DFT results

At the DFT (r2SCAN) level, CuIrScTi in No. 216 shows an Im ε_inter at ħω = 3 eV of 8.7 and an Im ε_inter at ħω = 5 eV of 13. At the DFT (r2SCAN) level, shandite-type Co₃In₂S₂ shows an Im ε_inter at ħω = 3 eV of 11 and an Im ε_inter at ħω = 5 eV of 7.5. At the DFT (r2SCAN) level, Ga₂MgSc₃ in No. 123 shows an Im ε_inter at ħω = 0.5 eV of 14, an Im ε_inter at ħω = 0.75 eV of 22, an Im ε_inter at ħω = 1 eV of 32, an Im ε_inter at ħω = 1.25 eV of 39, an Im ε_inter at ħω = 1.5 eV of 38 and an Im ε_inter at ħω = 2 eV of 24. According to DFT (r2SCAN), Mg₂PdRh in No. 123 has an Im ε_inter at ħω = 3 eV of 9.2 and an Im ε_inter at ħω = 5 eV of 5.0. At the DFT (r2SCAN) level, GaPt₂Ti₃ in No. 123 shows an Im ε_inter at ħω = 0.5 eV of 44, an Im ε_inter at ħω = 0.75 eV of 29, an Im ε_inter at ħω = 1 eV of 32, an Im ε_inter at ħω = 1.25 eV of 36, an Im ε_inter at ħω = 1.5 eV of 33 and an Im ε_inter at ħω = 2 eV of 25. At the DFT (r2SCAN) level, Nb2MoRu in P4/mmm shows an Im ε_inter at ħω = 3 eV of 23 and an Im ε_inter at ħω = 5 eV of 19. At the DFT (r2SCAN) level, Ga₅Pd₂Y₄ in No. 10 shows an Im ε_inter at ħω = 3 eV of 11 and an Im ε_inter at ħω = 5 eV of 6.9. At the DFT (r2SCAN) level, Ag₂Pt₇Y₃ in No. 166 shows an Im ε_inter at ħω = 3 eV of 11 and an Im ε_inter at ħω = 5 eV of 5.9. At the DFT (r2SCAN) level, Au₂Pd₃Ti₂ in No. 12 shows an Im ε_inter at ħω = 0.5 eV of 45, an Im ε_inter at ħω = 0.75 eV of 41, an Im ε_inter at ħω = 1 eV of 35, an Im ε_inter at ħω = 1.25 eV of 30, an Im ε_inter at ħω = 1.5 eV of 26 and an Im ε_inter at ħω = 2 eV of 24. At the DFT (r2SCAN) level, AsCu₂LaN in No. 63 shows an Im ε_inter at ħω = 0.5 eV of 32, an Im ε_inter at ħω = 0.75 eV of 20, an Im ε_inter at ħω = 1 eV of 15, an Im ε_inter at ħω = 1.25 eV of 8.2, an Im ε_inter at ħω = 1.5 eV of 5.3 and an Im ε_inter at ħω = 2 eV of 9.4. According to DFT (r2SCAN), Zr3GaCN in P-3m1 has an Im ε_inter at ħω = 3 eV of 11 and an Im ε_inter at ħω = 5 eV of 7.9. According to DFT (r2SCAN), Hf2NbB2 in P4/mbm has an Im ε_inter at ħω = 0.5 eV of 63, an Im ε_inter at ħω = 0.75 eV of 43, an Im ε_inter at ħω = 1 eV of 38, an Im ε_inter at ħω = 1.25 eV of 34, an Im ε_inter at ħω = 1.5 eV of 20 and an Im ε_inter at ħω = 2 eV of 12.